Simulation summary

MACE-MPA-0 (machine-learned potential) run on FeCoPtNi [R3m, No. 160] (remark: without LO-TO splitting) finished: highest Γ-point phonon frequency = 239 1/cm
LDA run on In18Ga6SbSe23 [P31m] (remark: doubtful) finished: maximum spin magnetic moment on a single atom = 0.002 μ_B
MACE-MPA-0 (machine-learned potential) run on Li2Sn3PbCl10 [P1] finished: isotropic shear modulus μ (Hill approximation) = 4.26 GPa, Young's modulus (Voigt–Reuss–Hill average) = 11.06 GPa, highest Gamma-point phonon wavenumber of the calculated cell = 308.7 1/cm, Hill-averaged Poisson ratio = 0.299, polycrystalline P-wave velocity = 2.158 km/s, polycrystalline shear wave velocity = 1.155 km/s
GGA-PBEsol run on CrB-type ScSi [Cmcm], Au substituting for Sc, 1 in 14 finished: average DOS within approximately ±0.4 eV of the Fermi level = 0.509 states/eV per atom
HSE run on ordered MgS₀.₂Te₀.₈ [I4̄m2, No. 119] finished: length of lattice vector a = 4.472 Å, c-axis length = 31.09 Å, crystal density = 3.547 g/cm³, average nearest-neighbor distance ⟨dNN⟩ = 2.702 Å, mean S–neighbor distance (4 nearest neighbors) = 2.523 Å
HISS run on AgZn₂Ga [R3m, No. 160], substitutional In impurity at the Zn site (site 1 of 2), x_In = 5.56% finished: average DOS within approximately ±0.4 eV of the Fermi level = 0.237 states/eV per atom
PET-MAD-S 1.6 (machine-learned potential) run on ordered Hg₀.₄Zn₀.₆Se₀.₂Te₀.₈ [R3m, No. 160] finished: isotropic shear modulus μ (Hill approximation) = 18.69 GPa, Young's modulus (Voigt–Reuss–Hill average) = 49.24 GPa, elastic stiffness coefficient c11 = 73.36 GPa, elastic stiffness coefficient c12 = 30.80 GPa, elastic stiffness coefficient c13 = 27.99 GPa, elastic stiffness coefficient c33 = 84.76 GPa
CHGNet 0.3.0 (machine-learned potential) run on (110) Cs₂RbFeF₆ surface [Fm3̄m, No. 225], 6.5 Å thick film finished: specific surface energy = 0.22 J/m2
GGA-PBEsol run on (0001) Mg₂RuIn surface [P6₃/mmc, No. 194], 8.3 Å thick film finished: specific surface energy = 1.00 J/m2
optB88-vdW run on Ba₂MgGa₄Al₃ [P4̄m2, No. 115], neutral antisite Mg on the Ba sublattice, supercell of 30 atoms finished: average DOS within approximately ±0.4 eV of the Fermi level = 0.343 states/eV per atom
GGA-PBEsol run on SmLu₃S₈ [P1, No. 1] finished: average DOS within approximately ±0.4 eV of the Fermi level = 0.632 states/eV per atom, spin polarisation near the Fermi level = 86.14 %, maximum spin magnetic moment on a single atom = 5.221 μ_B, enthalpy of mixing ΔH_mix from the P21/c end members LuS₂ and SmS₂ = 4.271 meV/atom
HSE run on In2AlAsSb2 [I-4m2], (100) surface, 8.8 Å film finished: specific surface energy = 0.50 J/m2
HSE run on TiSi₆C₇ [Imm2, No. 44], substitutional Ge impurity at the Si site (site 1 of 3), x_Ge = 3.33% finished: length of lattice vector a = 3.107 Å, lattice parameter b = 21.95 Å, c-axis length = 4.399 Å, average bond length at the dopant site (4 nearest neighbors) = 1.959 Å, atomic volume change ΔΩ/Ω0 = 0.516 %
DD-RSH-CAM run on AgCd₂AlTe₄ [I4̄2m, No. 121], substitutional Bi impurity at the Te site, 1/16 substitution finished: calculated largest gap near EF = 0.696 eV, calculated occupied-unoccupied gap = 0.296 eV, cell spin magnetic moment = 1 μ_B, maximum spin magnetic moment on a single atom = 0.315 μ_B
PBE0 run on ordered In₀.₇₅Ga₀.₂₅As₀.₂₅P₀.₂₅Sb₀.₅ [Amm2, No. 38] finished: volume per atom = 29.2 Å^3/atom
GGA-PBEsol run on ordered AlTa₀.₅Nb₀.₅O₄ [Cm, No. 8], neutral missing O atom (site 2 of 8), vs. pure elements, 36 atoms/cell finished: defect formation energy = 6.13 eV